Computed values

Compound & Symmetry & System & Method & Remark & Formation energy [eV per atom] & experiment \\
\hline
InBAs$_{2}$ & R3m, No. 160 & - & PET-OMAD-S (machine-learned potential) & - & 0.25 & - \\
Na$_{6}$CS & P$\bar{6}$m2, No. 187 & - & GGA-PBEsol & - & 0.15 & - \\
Sr2TiCoO6 & P4/mmm & - & LDA & doubtful: it includes the strain energy of another functional's geometry & -3.05 & - \\
digold trisulfide (Au$_{2}$S$_{3}$) & Fdd2, No. 43 & - & GGA-PBE & doubtful: it includes the strain energy of another functional's geometry & 0.07 & - \\
W$_{2}$S$_{3}$Se & Cm, No. 8 & - & PBE+D3(BJ) & - & -0.86 & - \\
HfSi2CGe2 & P3m1 & - & GGA-PBE & - & 0.18 & - \\
Ag$_{2}$Ni$_{5}$Na$_{6}$O$_{10}$ & Cm, No. 8 & - & PBE+U & - & -1.13 & - \\
Bi$_{2}$InTl & P4/mmm, No. 123 & - & GGA-PBE & - & 0.04 & - \\
SnAuAg$_{2}$ & P3m1, No. 156 & - & LDA & - & 0.08 & - \\
ordered In$_{0.5}$Ga$_{0.25}$Al$_{0.25}$O & P$\bar{3}$m1 & - & r²SCAN & doubtful: it includes the strain energy of another functional's geometry & -2.04 & - \\
Zn$_{2}$HgPAs & P4mm, No. 99 & - & PBE+D3(BJ) & - & 0.12 & - \\
Zn$_{3}$CdS$_{2}$Se$_{2}$ & R3m, No. 160 & - & rVV10 & doubtful: it includes the strain energy of another functional's geometry & -0.73 & - \\
YSc2InN4 & P4/mmm & - & WC & doubtful: it includes the strain energy of another functional's geometry & -1.39 & - \\
MnCrP$_{2}$ & P$\bar{3}$m1, No. 164 & - & GGA-PBE & - & -0.49 & - \\
GaIn$_{3}$P$_{4}$ & Pm, No. 6 & - & MACE-MPA-0+D3(BJ) (machine-learned potential) & - & -0.22 & - \\
FeCo & Cmmm, No. 65 & - & r²SCAN & doubtful: it includes the strain energy of another functional's geometry & -0.13 & - \\
Ga$_{8}$Co$_{3}$Tm$_{3}$ & Immm, No. 71 & - & GGA-PBE & - & -0.49 & - \\
Y$_{2}$BeAs$_{2}$Te & P$\bar{6}$m2, No. 187 & - & GGA-PBEsol & - & -0.80 & - \\
Mn$_{6}$SiSnC$_{2}$ & P4/mmm, No. 123 & - & LDA & - & -0.14 & - \\
hafnium zirconate (HfZrO$_{4}$) & Pc, No. 7 & - & GGA-PBEsol & - & -3.59 & - \\
6H-SiC & P63mc & started as P63mc & SevenNet-l3i5+D3(BJ) (machine-learned potential) & - & -0.32 & formation enthalpy = -65.2 kJ/mol (6H, 298 K) \\
TaW$_{3}$S$_{7}$Se & P3m1, No. 156 & - & PBE+D3(BJ) & - & -0.96 & - \\
W$_{6}$Al & Fmmm, No. 69 & - & PET-OMAD-S (machine-learned potential) & - & 0.02 & - \\
InSc$_{3}$N$_{4}$ & R$\bar{3}$m, No. 166 & - & LAK & doubtful: it includes the strain energy of another functional's geometry & -1.53 & - \\
CrCaKO$_{3}$ & Cmce, No. 64 & - & PBE+U & - & -2.32 & - \\
HfLi$_{7}$O$_{6}$ & R3, No. 146 & - & GGA-PBEsol & - & -2.16 & - \\
CoPtCu & I4mm & - & r²SCAN & - & -0.04 & - \\
Nb$_{2}$TaC$_{3}$ & Immm, No. 71 & - & GGA-PBE & - & -0.63 & - \\
BiLaO3 & R3c & - & vdW-DF-C09 & - & -2.50 & - \\
AlIn$_{3}$B$_{2}$N$_{6}$ & Amm2, No. 38 & - & vdW-DF & doubtful: it includes the strain energy of another functional's geometry & -0.08 & - \\
VTa$_{3}$O$_{10}$ & Pmm2, No. 25 & - & GGA-PBE & - & -2.61 & - \\
WCrCN & I-4m2 & - & PET-OMat-S (machine-learned potential) & - & -0.03 & - \\